Calculated properties

Rh at the symmetric [1-210] tilt grain boundary with (10-12) boundary plane in hcp Ru, solute coverage of one atom per 0.69 nm²
functional: r2SCAN
remark: this method missed its lab check
ΔE_seg for the most stable segregation site, bulk Ru substitutional reference (negative = attractive): -0.09 eV